Relaxed structures from a DFT study of the reaction O-ZnMe* + H2O → O-Zn(OH)* + CH4 (co-reactant's ligand exchange; following O-H* + ZnMe2 → O-ZnMe* + CH4; the grafted Zn is bonded to one O and one OH of the surface) on hydroxylated wurtzite ZnO(0001), with 5.6 bridging OH per nm²

They can include metastable forms and reference structures, such as a clean host or a free molecule. Learned potentials proposed many of the starting structures, and made any amorphous part.

A slab (CH14O54Zn49), relaxed in r2SCAN+rVV10 with the first 54 atoms held:
118
Lattice="11.174 0 0 -5.587 9.677 0 0 0 27.5" pbc="T T F"
H 0.863 1.576 6
H 6.45 1.576 6
H 0.863 4.802 6
H 6.45 4.802 6
H 0.863 8.027 6
H 6.45 8.027 6
O 0.86 1.577 6.964
O 6.447 1.577 6.964
O 3.672 3.197 6.997
O 9.259 3.197 6.997
O 0.86 4.803 6.964
O 6.447 4.803 6.964
O -1.915 6.423 6.997
O 3.672 6.423 6.997
O 0.86 8.028 6.964
O 6.447 8.029 6.964
O -1.915 9.648 6.997
O 3.672 9.648 6.997
Zn 4.475 1.585 7.592
Zn 10.062 1.585 7.592
Zn 1.898 3.19 7.626
Zn 7.486 3.19 7.626
Zn -1.112 4.81 7.592
Zn 4.475 4.81 7.592
Zn -3.688 6.416 7.626
Zn 1.898 6.416 7.626
Zn -1.112 8.036 7.592
Zn 4.475 8.036 7.592
Zn -3.688 9.642 7.626
Zn 1.898 9.642 7.626
O 4.606 1.587 9.586
O 10.193 1.587 9.586
O 1.752 3.179 9.559
O 7.339 3.179 9.559
O -0.981 4.812 9.586
O 4.606 4.812 9.586
O 1.752 6.405 9.559
O 7.339 6.405 9.559
O -0.981 8.038 9.586
O 4.606 8.038 9.586
O -3.836 9.63 9.559
O 1.752 9.63 9.559
Zn 3.638 3.2 10.166
Zn 9.225 3.2 10.166
Zn -1.949 6.425 10.166
Zn 3.638 6.425 10.166
Zn -1.949 9.651 10.166
Zn 3.638 9.651 10.166
Zn 0.864 1.565 10.272
Zn 6.451 1.565 10.272
Zn 0.864 4.791 10.272
Zn 6.451 4.79 10.272
Zn 0.864 8.016 10.272
Zn 6.451 8.016 10.272
O 3.602 3.185 12.12
O 9.177 3.214 12.142
O -2.02 6.409 12.115
O 3.561 6.419 12.142
O -1.994 9.633 12.122
O 3.614 9.659 12.122
O 0.894 1.55 12.223
O 6.48 1.595 12.217
O 6.454 4.784 12.226
O 0.899 8.033 12.237
O 6.46 8.029 12.223
O 0.876 4.802 12.257
Zn 4.568 1.565 12.682
Zn 10.155 1.602 12.686
Zn -1.049 4.83 12.732
Zn 4.549 4.809 12.695
Zn -1.035 8.012 12.667
Zn 4.553 8.029 12.692
Zn 1.799 3.159 12.9
Zn 7.347 6.406 12.93
Zn 1.806 9.673 12.906
Zn 7.369 3.193 12.984
Zn 1.767 6.42 12.977
Zn -3.788 9.618 12.963
O 4.551 1.535 14.6
O 10.165 1.644 14.617
O 4.472 4.805 14.624
O -1.028 7.94 14.578
O 4.495 8.03 14.621
O -1.06 4.895 14.679
O 7.457 0.049 14.893
O 1.834 3.118 14.902
O 7.286 6.394 14.899
O 7.395 3.2 14.987
O -3.744 9.593 14.959
O 1.715 6.422 15.077
Zn 9.348 0.016 15.302
Zn 3.741 3.141 15.304
Zn -1.863 3.236 15.337
Zn -1.814 9.575 15.339
Zn 0.739 4.687 15.41
Zn 3.685 6.424 15.355
Zn -1.998 6.464 15.394
Zn 0.73 8.177 15.421
Zn 0.731 1.532 15.55
Zn 6.253 1.54 15.629
Zn 6.231 4.792 15.564
Zn 6.254 8.007 15.567
O 5.279 3.144 16.694
O -0.228 3.3 16.684
O 5.253 6.412 16.713
O -0.231 9.499 16.653
O 5.322 9.671 16.677
O -1.608 6.937 17.264
H 10.791 0.017 17.63
H 5.139 3.091 17.643
H -0.307 3.408 17.636
H 5.138 6.415 17.667
H -2.016 6.373 17.926
Zn -0.864 8.624 18.16
C -1.129 8.597 20.077
H -2.196 8.609 20.314
H -0.71 7.682 20.506
H -0.665 9.445 20.582

A slab (CH16O55Zn49), relaxed in r2SCAN+rVV10 with the first 54 atoms held:
121
Lattice="11.174 0 0 -5.587 9.677 0 0 0 27.5" pbc="T T F"
H 0.863 1.576 6
H 6.45 1.576 6
H 0.863 4.802 6
H 6.45 4.802 6
H 0.863 8.027 6
H 6.45 8.027 6
O 0.86 1.577 6.964
O 6.447 1.577 6.964
O 3.672 3.197 6.997
O 9.259 3.197 6.997
O 0.86 4.803 6.964
O 6.447 4.803 6.964
O -1.915 6.423 6.997
O 3.672 6.423 6.997
O 0.86 8.028 6.964
O 6.447 8.029 6.964
O -1.915 9.648 6.997
O 3.672 9.648 6.997
Zn 4.475 1.585 7.592
Zn 10.062 1.585 7.592
Zn 1.898 3.19 7.626
Zn 7.486 3.19 7.626
Zn -1.112 4.81 7.592
Zn 4.475 4.81 7.592
Zn -3.688 6.416 7.626
Zn 1.898 6.416 7.626
Zn -1.112 8.036 7.592
Zn 4.475 8.036 7.592
Zn -3.688 9.642 7.626
Zn 1.898 9.642 7.626
O 4.606 1.587 9.586
O 10.193 1.587 9.586
O 1.752 3.179 9.559
O 7.339 3.179 9.559
O -0.981 4.812 9.586
O 4.606 4.812 9.586
O 1.752 6.405 9.559
O 7.339 6.405 9.559
O -0.981 8.038 9.586
O 4.606 8.038 9.586
O -3.836 9.63 9.559
O 1.752 9.63 9.559
Zn 3.638 3.2 10.166
Zn 9.225 3.2 10.166
Zn -1.949 6.425 10.166
Zn 3.638 6.425 10.166
Zn -1.949 9.651 10.166
Zn 3.638 9.651 10.166
Zn 0.864 1.565 10.272
Zn 6.451 1.565 10.272
Zn 0.864 4.791 10.272
Zn 6.451 4.79 10.272
Zn 0.864 8.016 10.272
Zn 6.451 8.016 10.272
O 3.575 3.179 12.127
O 9.182 3.214 12.146
O -2.004 6.376 12.131
O 3.585 6.41 12.125
O -1.995 9.623 12.126
O 3.605 9.645 12.114
O 0.899 1.561 12.224
O 6.468 1.61 12.217
O 6.452 4.789 12.226
O 6.48 8.033 12.221
O 0.883 8.06 12.227
O 0.875 4.809 12.267
Zn 4.556 1.566 12.681
Zn 10.154 1.59 12.663
Zn 4.546 4.789 12.694
Zn -1.045 7.999 12.671
Zn 4.568 8.025 12.666
Zn -1.039 4.804 12.802
Zn 7.388 0.014 12.897
Zn 1.78 3.168 12.942
Zn 7.353 6.405 12.929
Zn 1.785 6.451 12.916
Zn 7.375 3.2 12.982
Zn -3.791 9.632 12.971
O 4.522 1.522 14.601
O 10.154 1.565 14.578
O 4.456 4.76 14.621
O -1.043 7.898 14.59
O 4.531 8.001 14.585
O -1.007 4.799 14.773
O 7.444 0.083 14.885
O 7.3 6.39 14.906
O 1.77 3.147 14.977
O 7.387 3.209 14.978
O 1.785 6.548 14.955
O -3.756 9.619 14.973
Zn 3.7 3.116 15.331
Zn 3.719 6.411 15.332
Zn -1.826 9.554 15.33
Zn 3.749 9.629 15.279
Zn 9.3 3.136 15.386
Zn 0.865 4.856 15.385
Zn -1.986 6.396 15.391
Zn 0.732 8.206 15.391
Zn 0.672 1.527 15.58
Zn 6.238 1.561 15.611
Zn 6.22 4.777 15.562
Zn 6.268 8.004 15.553
O 5.259 3.101 16.699
O 5.26 6.347 16.704
O -0.246 9.466 16.652
O 5.283 9.533 16.69
O -0.591 2.792 16.942
O -1.542 6.796 17.302
O 0.562 5.019 17.397
H 0.086 4.127 17.451
H -0.159 5.69 17.479
H -0.908 2.17 17.602
H 5.127 3.021 17.647
H 5.095 6.28 17.648
H 5.173 9.408 17.637
H -2.165 6.417 17.931
Zn -0.949 8.652 18.143
C -1.47 8.61 20.001
H -2.559 8.575 20.091
H -1.071 7.713 20.48
H -1.119 9.477 20.561

A slab (CH16O55Zn49), relaxed in r2SCAN+rVV10 with the first 54 atoms held:
121
Lattice="11.174 0 0 -5.587 9.677 0 0 0 27.5" pbc="T T F"
H 0.863 1.576 6
H 6.45 1.576 6
H 0.863 4.802 6
H 6.45 4.802 6
H 0.863 8.027 6
H 6.45 8.027 6
O 0.86 1.577 6.964
O 6.447 1.577 6.964
O 3.672 3.197 6.997
O 9.259 3.197 6.997
O 0.86 4.803 6.964
O 6.447 4.803 6.964
O -1.915 6.423 6.997
O 3.672 6.423 6.997
O 0.86 8.028 6.964
O 6.447 8.029 6.964
O -1.915 9.648 6.997
O 3.672 9.648 6.997
Zn 4.475 1.585 7.592
Zn 10.062 1.585 7.592
Zn 1.898 3.19 7.626
Zn 7.486 3.19 7.626
Zn -1.112 4.81 7.592
Zn 4.475 4.81 7.592
Zn -3.688 6.416 7.626
Zn 1.898 6.416 7.626
Zn -1.112 8.036 7.592
Zn 4.475 8.036 7.592
Zn -3.688 9.642 7.626
Zn 1.898 9.642 7.626
O 4.606 1.587 9.586
O 10.193 1.587 9.586
O 1.752 3.179 9.559
O 7.339 3.179 9.559
O -0.981 4.812 9.586
O 4.606 4.812 9.586
O 1.752 6.405 9.559
O 7.339 6.405 9.559
O -0.981 8.038 9.586
O 4.606 8.038 9.586
O -3.836 9.63 9.559
O 1.752 9.63 9.559
Zn 3.638 3.2 10.166
Zn 9.225 3.2 10.166
Zn -1.949 6.425 10.166
Zn 3.638 6.425 10.166
Zn -1.949 9.651 10.166
Zn 3.638 9.651 10.166
Zn 0.864 1.565 10.272
Zn 6.451 1.565 10.272
Zn 0.864 4.791 10.272
Zn 6.451 4.79 10.272
Zn 0.864 8.016 10.272
Zn 6.451 8.016 10.272
O 3.574 3.172 12.119
O 9.154 3.22 12.125
O -2.016 6.419 12.099
O -1.972 9.628 12.107
O 3.632 9.637 12.144
O 0.879 1.575 12.226
O 6.495 1.584 12.22
O 6.434 4.759 12.218
O 3.579 6.443 12.169
O 0.916 8.035 12.242
O 6.436 8.03 12.239
O 0.894 4.807 12.25
Zn 4.58 1.572 12.662
Zn 10.13 1.614 12.687
Zn -1.039 4.821 12.683
Zn 4.525 4.795 12.685
Zn -1.016 8.007 12.66
Zn 4.546 8.033 12.817
Zn 1.785 3.176 12.94
Zn 7.347 6.379 12.863
Zn -3.774 9.638 12.877
Zn 1.823 9.671 12.936
Zn 7.368 3.185 13
Zn 1.774 6.419 12.997
O 4.554 1.517 14.57
O 10.117 1.729 14.602
O 4.427 4.736 14.605
O -1.067 4.92 14.597
O -1.019 7.931 14.569
O 7.277 6.341 14.826
O 4.559 8.036 14.809
O 7.485 0.05 14.928
O -3.707 9.639 14.875
O 1.773 3.126 14.974
O 7.353 3.213 15.009
O 1.73 6.421 15.089
Zn 3.702 3.082 15.342
Zn -1.993 6.44 15.346
Zn -1.785 9.569 15.324
Zn 9.378 0.094 15.428
Zn 0.722 1.506 15.442
Zn -1.891 3.312 15.403
Zn 3.705 6.366 15.424
Zn 6.445 8.04 15.368
Zn 0.749 8.171 15.425
Zn 0.676 4.723 15.478
Zn 6.204 4.777 15.5
Zn 6.243 1.537 15.634
O -0.264 9.44 16.668
O 10.752 0.608 16.83
O 5.143 2.948 16.776
O -0.569 3.852 16.852
O 5.073 5.923 16.909
O -1.885 6.914 17.264
O -4.452 7.819 17.399
H 5.565 9.617 17.399
H -0.31 3.166 17.477
H 4.781 5.23 17.511
H 6.09 7.038 17.462
H -3.535 7.451 17.495
H 4.959 2.614 17.659
H -1.714 6.115 17.779
Zn -0.807 8.517 18.171
C -0.921 8.263 20.077
H -0.428 7.331 20.365
H -1.97 8.188 20.374
H -0.462 9.074 20.643

A slab (CH16O55Zn49), relaxed in r2SCAN+rVV10 with the first 54 atoms held:
121
Lattice="11.174 0 0 -5.587 9.677 0 0 0 27.5" pbc="T T F"
H 0.863 1.576 6
H 6.45 1.576 6
H 0.863 4.802 6
H 6.45 4.802 6
H 0.863 8.027 6
H 6.45 8.027 6
O 0.86 1.577 6.964
O 6.447 1.577 6.964
O 3.672 3.197 6.997
O 9.259 3.197 6.997
O 0.86 4.803 6.964
O 6.447 4.803 6.964
O -1.915 6.423 6.997
O 3.672 6.423 6.997
O 0.86 8.028 6.964
O 6.447 8.029 6.964
O -1.915 9.648 6.997
O 3.672 9.648 6.997
Zn 4.475 1.585 7.592
Zn 10.062 1.585 7.592
Zn 1.898 3.19 7.626
Zn 7.486 3.19 7.626
Zn -1.112 4.81 7.592
Zn 4.475 4.81 7.592
Zn -3.688 6.416 7.626
Zn 1.898 6.416 7.626
Zn -1.112 8.036 7.592
Zn 4.475 8.036 7.592
Zn -3.688 9.642 7.626
Zn 1.898 9.642 7.626
O 4.606 1.587 9.586
O 10.193 1.587 9.586
O 1.752 3.179 9.559
O 7.339 3.179 9.559
O -0.981 4.812 9.586
O 4.606 4.812 9.586
O 1.752 6.405 9.559
O 7.339 6.405 9.559
O -0.981 8.038 9.586
O 4.606 8.038 9.586
O -3.836 9.63 9.559
O 1.752 9.63 9.559
Zn 3.638 3.2 10.166
Zn 9.225 3.2 10.166
Zn -1.949 6.425 10.166
Zn 3.638 6.425 10.166
Zn -1.949 9.651 10.166
Zn 3.638 9.651 10.166
Zn 0.864 1.565 10.272
Zn 6.451 1.565 10.272
Zn 0.864 4.791 10.272
Zn 6.451 4.79 10.272
Zn 0.864 8.016 10.272
Zn 6.451 8.016 10.272
O 9.22 0.003 12.126
O 3.578 3.181 12.133
O 9.175 3.232 12.146
O -1.998 6.384 12.126
O 3.585 6.435 12.139
O -1.969 9.617 12.115
O 0.897 1.55 12.239
O 6.459 1.584 12.211
O 6.428 4.778 12.212
O 6.465 8.008 12.209
O 0.912 8.053 12.226
O 0.87 4.805 12.275
Zn 4.556 1.565 12.701
Zn 10.15 1.63 12.708
Zn 4.533 4.804 12.702
Zn -1.018 7.995 12.669
Zn 4.565 8.048 12.703
Zn -1.045 4.816 12.825
Zn 7.409 0.009 12.902
Zn 1.782 3.169 12.934
Zn 7.351 3.188 12.946
Zn 1.784 6.439 12.942
Zn 7.354 6.383 12.903
Zn -3.767 9.589 12.905
O 4.492 1.519 14.62
O -0.991 1.736 14.644
O 4.417 4.805 14.633
O -0.975 7.891 14.579
O 4.557 8.094 14.633
O -1.034 4.845 14.797
O 7.503 0.089 14.882
O 7.285 3.177 14.916
O 7.286 6.326 14.855
O -3.706 9.509 14.892
O 1.767 3.116 14.987
O 1.787 6.51 14.997
Zn 9.391 0.075 15.325
Zn 3.707 3.134 15.329
Zn 3.732 6.483 15.332
Zn 0.798 1.413 15.377
Zn 9.165 3.227 15.415
Zn 0.822 4.827 15.43
Zn -2.001 6.444 15.399
Zn 0.787 8.214 15.389
Zn -1.793 9.508 15.359
Zn 6.199 4.769 15.534
Zn 6.225 1.537 15.617
Zn 6.325 7.96 15.567
O -0.192 9.5 16.639
O 10.982 0.094 16.662
O 5.247 3.154 16.707
O 5.296 6.442 16.7
O -2.139 7.362 17.149
O -1.532 3.215 17.328
H -0.514 4.017 17.447
O 0.39 4.696 17.383
H 10.829 0.354 17.575
H 5.159 6.495 17.65
H 5.116 3.107 17.658
H -2.664 6.886 17.799
H 8.942 3.455 17.94
H 1.067 4.357 17.975
Zn -0.762 8.536 18.123
C -0.671 8.189 20.023
H -0.305 7.173 20.191
H -1.664 8.26 20.474
H -0.011 8.877 20.553

A slab (CH16O55Zn49), relaxed in r2SCAN+rVV10 with the first 54 atoms held:
121
Lattice="11.174 0 0 -5.587 9.677 0 0 0 27.5" pbc="T T F"
H 0.863 1.576 6
H 6.45 1.576 6
H 0.863 4.802 6
H 6.45 4.802 6
H 0.863 8.027 6
H 6.45 8.027 6
O 0.86 1.577 6.964
O 6.447 1.577 6.964
O 3.672 3.197 6.997
O 9.259 3.197 6.997
O 0.86 4.803 6.964
O 6.447 4.803 6.964
O -1.915 6.423 6.997
O 3.672 6.423 6.997
O 0.86 8.028 6.964
O 6.447 8.029 6.964
O -1.915 9.648 6.997
O 3.672 9.648 6.997
Zn 4.475 1.585 7.592
Zn 10.062 1.585 7.592
Zn 1.898 3.19 7.626
Zn 7.486 3.19 7.626
Zn -1.112 4.81 7.592
Zn 4.475 4.81 7.592
Zn -3.688 6.416 7.626
Zn 1.898 6.416 7.626
Zn -1.112 8.036 7.592
Zn 4.475 8.036 7.592
Zn -3.688 9.642 7.626
Zn 1.898 9.642 7.626
O 4.606 1.587 9.586
O 10.193 1.587 9.586
O 1.752 3.179 9.559
O 7.339 3.179 9.559
O -0.981 4.812 9.586
O 4.606 4.812 9.586
O 1.752 6.405 9.559
O 7.339 6.405 9.559
O -0.981 8.038 9.586
O 4.606 8.038 9.586
O -3.836 9.63 9.559
O 1.752 9.63 9.559
Zn 3.638 3.2 10.166
Zn 9.225 3.2 10.166
Zn -1.949 6.425 10.166
Zn 3.638 6.425 10.166
Zn -1.949 9.651 10.166
Zn 3.638 9.651 10.166
Zn 0.864 1.565 10.272
Zn 6.451 1.565 10.272
Zn 0.864 4.791 10.272
Zn 6.451 4.79 10.272
Zn 0.864 8.016 10.272
Zn 6.451 8.016 10.272
O 3.576 3.178 12.127
O 9.181 3.214 12.145
O -2.004 6.375 12.131
O 3.585 6.411 12.125
O -1.996 9.624 12.127
O 3.606 9.645 12.113
O 0.9 1.561 12.224
O 6.468 1.61 12.217
O 6.452 4.788 12.227
O 6.482 8.033 12.221
O 0.883 8.06 12.227
O 0.875 4.81 12.267
Zn 4.556 1.566 12.682
Zn 10.155 1.591 12.663
Zn 4.545 4.79 12.694
Zn -1.047 7.999 12.672
Zn 4.569 8.026 12.664
Zn -1.038 4.803 12.801
Zn 7.388 0.013 12.896
Zn 1.78 3.168 12.943
Zn 7.353 6.404 12.93
Zn 1.786 6.452 12.916
Zn 7.374 3.2 12.982
Zn -3.791 9.632 12.973
O 4.521 1.524 14.603
O 10.154 1.564 14.577
O 4.456 4.762 14.621
O -1.045 7.9 14.591
O 4.532 8 14.584
O -1.008 4.799 14.773
O 7.444 0.082 14.882
O 7.3 6.389 14.908
O 1.771 3.149 14.977
O 7.387 3.206 14.979
O 1.784 6.548 14.955
O -3.757 9.62 14.975
Zn 3.699 3.119 15.331
Zn 3.718 6.412 15.332
Zn -1.827 9.555 15.333
Zn 3.748 9.629 15.278
Zn 9.3 3.135 15.386
Zn 0.863 4.856 15.386
Zn -1.986 6.397 15.391
Zn 0.732 8.206 15.388
Zn 0.672 1.528 15.58
Zn 6.239 1.561 15.61
Zn 6.22 4.777 15.564
Zn 6.267 8.004 15.555
O 5.26 3.108 16.698
O 5.259 6.351 16.706
O -0.244 9.469 16.651
O 5.279 9.532 16.692
O -0.591 2.79 16.941
O -1.536 6.797 17.302
O 0.559 5.022 17.397
H 0.085 4.13 17.454
H -0.164 5.693 17.477
H -0.905 2.16 17.595
H 5.13 3.035 17.648
H 5.167 9.394 17.636
H 5.094 6.285 17.651
H -2.159 6.42 17.933
Zn -0.922 8.648 18.148
C -1.394 8.585 20.019
H -2.474 8.463 20.139
H -0.91 7.729 20.495
H -1.099 9.484 20.562

A slab (CH14O54Zn49), relaxed in r2SCAN+rVV10 with the first 54 atoms held:
118
Lattice="11.174 0 0 -5.587 9.677 0 0 0 27.5" pbc="T T F"
H 0.863 1.576 6
H 6.45 1.576 6
H 0.863 4.802 6
H 6.45 4.802 6
H 0.863 8.027 6
H 6.45 8.027 6
O 0.86 1.577 6.964
O 6.447 1.577 6.964
O 3.672 3.197 6.997
O 9.259 3.197 6.997
O 0.86 4.803 6.964
O 6.447 4.803 6.964
O -1.915 6.423 6.997
O 3.672 6.423 6.997
O 0.86 8.028 6.964
O 6.447 8.029 6.964
O -1.915 9.648 6.997
O 3.672 9.648 6.997
Zn 4.475 1.585 7.592
Zn 10.062 1.585 7.592
Zn 1.898 3.19 7.626
Zn 7.486 3.19 7.626
Zn -1.112 4.81 7.592
Zn 4.475 4.81 7.592
Zn -3.688 6.416 7.626
Zn 1.898 6.416 7.626
Zn -1.112 8.036 7.592
Zn 4.475 8.036 7.592
Zn -3.688 9.642 7.626
Zn 1.898 9.642 7.626
O 4.606 1.587 9.586
O 10.193 1.587 9.586
O 1.752 3.179 9.559
O 7.339 3.179 9.559
O -0.981 4.812 9.586
O 4.606 4.812 9.586
O 1.752 6.405 9.559
O 7.339 6.405 9.559
O -0.981 8.038 9.586
O 4.606 8.038 9.586
O -3.836 9.63 9.559
O 1.752 9.63 9.559
Zn 3.638 3.2 10.166
Zn 9.225 3.2 10.166
Zn -1.949 6.425 10.166
Zn 3.638 6.425 10.166
Zn -1.949 9.651 10.166
Zn 3.638 9.651 10.166
Zn 0.864 1.565 10.272
Zn 6.451 1.565 10.272
Zn 0.864 4.791 10.272
Zn 6.451 4.79 10.272
Zn 0.864 8.016 10.272
Zn 6.451 8.016 10.272
O 3.601 3.186 12.12
O 9.176 3.214 12.142
O -2.021 6.409 12.114
O 3.561 6.419 12.142
O -1.993 9.633 12.121
O 3.613 9.658 12.123
O 0.893 1.551 12.223
O 6.48 1.596 12.218
O 6.454 4.783 12.226
O 0.899 8.033 12.238
O 6.459 8.029 12.223
O 0.876 4.801 12.257
Zn 4.568 1.566 12.68
Zn 10.154 1.602 12.686
Zn -1.049 4.829 12.73
Zn 4.548 4.809 12.696
Zn -1.036 8.011 12.666
Zn 4.552 8.029 12.693
Zn 1.798 3.159 12.901
Zn 7.346 6.405 12.93
Zn 1.805 9.673 12.907
Zn 7.369 3.193 12.986
Zn 1.767 6.42 12.978
Zn -3.788 9.619 12.962
O 4.549 1.538 14.598
O 10.163 1.644 14.616
O 4.471 4.804 14.624
O -1.029 7.941 14.578
O 4.494 8.03 14.621
O -1.061 4.895 14.676
O 7.454 0.049 14.894
O 1.831 3.118 14.904
O 7.285 6.396 14.899
O 7.393 3.202 14.988
O -3.745 9.594 14.957
O 1.714 6.423 15.077
Zn 9.346 0.017 15.301
Zn 3.738 3.141 15.306
Zn -1.865 3.237 15.341
Zn -1.814 9.578 15.333
Zn 0.736 4.688 15.408
Zn 3.684 6.424 15.357
Zn -1.998 6.463 15.393
Zn 0.728 8.176 15.423
Zn 0.728 1.532 15.551
Zn 6.25 1.542 15.631
Zn 6.23 4.793 15.563
Zn 6.254 8.01 15.563
O 5.275 3.14 16.696
O -0.237 3.302 16.684
O 5.251 6.41 16.712
O -0.231 9.5 16.654
O 5.321 9.675 16.676
O -1.595 6.925 17.262
H 10.791 0.025 17.629
H 5.135 3.077 17.645
H -0.321 3.418 17.635
H 5.134 6.408 17.666
H -2.022 6.373 17.923
Zn -0.932 8.654 18.146
C -1.338 8.678 20.039
H -2.421 8.706 20.191
H -0.965 7.77 20.521
H -0.907 9.534 20.559

A slab (CH14O54Zn49), relaxed in r2SCAN+rVV10 with the first 54 atoms held:
118
Lattice="11.174 0 0 -5.587 9.677 0 0 0 27.5" pbc="T T F"
H 0.863 1.576 6
H 6.45 1.576 6
H 0.863 4.802 6
H 6.45 4.802 6
H 0.863 8.027 6
H 6.45 8.027 6
O 0.86 1.577 6.964
O 6.447 1.577 6.964
O 3.672 3.197 6.997
O 9.259 3.197 6.997
O 0.86 4.803 6.964
O 6.447 4.803 6.964
O -1.915 6.423 6.997
O 3.672 6.423 6.997
O 0.86 8.028 6.964
O 6.447 8.029 6.964
O -1.915 9.648 6.997
O 3.672 9.648 6.997
Zn 4.475 1.585 7.592
Zn 10.062 1.585 7.592
Zn 1.898 3.19 7.626
Zn 7.486 3.19 7.626
Zn -1.112 4.81 7.592
Zn 4.475 4.81 7.592
Zn -3.688 6.416 7.626
Zn 1.898 6.416 7.626
Zn -1.112 8.036 7.592
Zn 4.475 8.036 7.592
Zn -3.688 9.642 7.626
Zn 1.898 9.642 7.626
O 4.606 1.587 9.586
O 10.193 1.587 9.586
O 1.752 3.179 9.559
O 7.339 3.179 9.559
O -0.981 4.812 9.586
O 4.606 4.812 9.586
O 1.752 6.405 9.559
O 7.339 6.405 9.559
O -0.981 8.038 9.586
O 4.606 8.038 9.586
O -3.836 9.63 9.559
O 1.752 9.63 9.559
Zn 3.638 3.2 10.166
Zn 9.225 3.2 10.166
Zn -1.949 6.425 10.166
Zn 3.638 6.425 10.166
Zn -1.949 9.651 10.166
Zn 3.638 9.651 10.166
Zn 0.864 1.565 10.272
Zn 6.451 1.565 10.272
Zn 0.864 4.791 10.272
Zn 6.451 4.79 10.272
Zn 0.864 8.016 10.272
Zn 6.451 8.016 10.272
O 3.59 3.194 12.109
O 9.168 3.209 12.138
O 3.577 6.428 12.128
O -1.988 9.63 12.126
O 3.586 9.667 12.126
O 0.887 1.543 12.226
O 6.488 1.579 12.22
O 0.883 4.786 12.238
O 6.46 4.767 12.22
O -2.003 6.443 12.161
O 0.897 8.025 12.237
O 6.452 8.045 12.22
Zn 4.57 1.579 12.665
Zn 10.147 1.594 12.691
Zn -1.029 4.807 12.678
Zn 4.544 4.808 12.68
Zn 4.537 8.049 12.687
Zn -0.998 8.063 12.736
Zn 1.797 3.151 12.91
Zn 7.299 6.406 12.874
Zn 7.365 3.173 12.999
Zn 1.78 6.409 12.965
Zn -3.776 9.624 12.974
Zn 1.786 9.652 12.964
O 4.537 1.605 14.563
O 10.152 1.651 14.621
O 4.507 4.83 14.597
O -1.041 4.885 14.644
O 4.503 8.069 14.613
O -0.987 8.023 14.699
O 1.821 3.103 14.91
O 7.285 6.406 14.884
O 7.42 0 14.951
O 7.4 3.201 15
O 1.774 6.347 14.976
Zn -2.008 6.479 14.984
O -3.731 9.587 14.967
Zn 9.316 0.032 15.318
Zn 3.731 3.191 15.302
Zn 3.703 6.441 15.317
Zn 3.77 0.015 15.44
Zn -1.862 3.243 15.361
Zn 0.761 4.707 15.423
Zn 0.726 1.529 15.539
Zn 6.228 4.802 15.589
Zn 6.242 8.043 15.57
Zn 0.778 8.122 15.638
Zn 6.218 1.585 15.651
O 10.899 0.043 16.681
O 5.244 3.289 16.694
O -0.256 3.369 16.687
O 5.277 6.477 16.689
O 5.218 0.205 16.75
O 0.495 7.372 17.435
H 10.796 0.087 17.635
H 5.123 3.162 17.639
H -0.355 3.501 17.634
H 5.163 6.474 17.643
H 1.167 6.819 17.84
Zn -0.133 9.053 18.384
C -0.19 9.104 20.313
H 4.865 0.299 20.698
H -0.684 8.21 20.702
H 0.822 9.124 20.726
